Simulation summary

| Compound | Symmetry | Case | Method | Result |
|---|---|---|---|---|
| Ca2AuZn3Ge4 | P-4m2 | - | r²SCAN | quadrupole coupling size (Au) 107 MHz; highest NQR line (Au) 53.7 MHz |
| MnAuAl$_2$ | No. 123 | - | r²SCAN | field gradient Vzz (Au) 13.1 ×10²¹ V/m²; field gradient's asymmetry (Au) 0.00 |
| La$_3$(BO$_3$)S$_3$ | No. 2 | - | r2SCAN with spin–orbit coupling | undoped Seebeck coefficient with scattering by density of states (900 K) -983 μV/K |
| AgNi$_2$AuO$_4$ | No. 187 | - | r2SCAN+U | field gradient Vzz (Ni) 0.15 ×10²¹ V/m²; quadrupole coupling size (Ni) 0.606 MHz; highest NQR line (Ni) 0.303 MHz |
| SnS on PbFI | - | - | HSE06 with a spin-orbit shift | calculated lower sheet's gap 2.692 eV; calculated upper sheet's gap 2.126 eV |
| InRuCo₂N | P4/mmm, No. 123 | - | r2SCAN with spin–orbit coupling | magnetic anisotropy energy -0.49 meV per magnetic atom |
| MgFeP$_4$O$_{12}$ | No. 15 | at 300 K | r2SCAN+U | frequency below which heat is carried in 100 nm grains (50%) 71 cm-1; frequency below which heat is carried in 100 nm grains (90%) 259 cm-1 |
| SrPtAuBi2 | P21/m | 197Au Mössbauer spectrum | r2SCAN+rVV10 | quadrupole splitting (Au) 0.53 mm/s; field gradient Vzz (Au) 4.78 ×10²¹ V/m²; field gradient's asymmetry (Au) 0.55 |
| Er$_2$Co$_7$B$_3$ | No. 191 | - | r²SCAN | plasma frequency 2.20 eV; rms Fermi velocity 2.38 ×10⁵ m/s; resistivity times mean free path 28.1 ×10⁻¹⁶ Ω m²; lowest plasma frequency 1.86 eV; highest plasma frequency 2.75 eV; resistivity times mean free path along best axis 23.1 ×10⁻¹⁶ Ω m² |
| HgS | Pm-3n | - | r2SCAN+rVV10 | field gradient Vzz (Hg) -14.4 ×10²¹ V/m²; field gradient's asymmetry (Hg) 0.00; quadrupole coupling size (Hg) 135 MHz; highest NQR line (Hg) 67.5 MHz |
| half-Heusler TiNiSn | F-43m | - | GW (G₀W₀@r2SCAN) | calculated least direct gap 1.41 eV; calculated band gap with spin-orbit coupling 0.61 eV; calculated least direct gap with spin-orbit coupling 1.39 eV |
| LaAgO$_2$ | No. 194 | p-type conduction | HSE06 with spin–orbit coupling | Seebeck coefficient at 900 K (doping 1e+18 per cm³) 856 μV/K; Seebeck coefficient at 900 K (doping 1e+19 per cm³) 657 μV/K; Seebeck coefficient at 900 K (doping 1e+20 per cm³) 459 μV/K; Seebeck coefficient at 900 K (doping 1e+21 per cm³) 260 μV/K |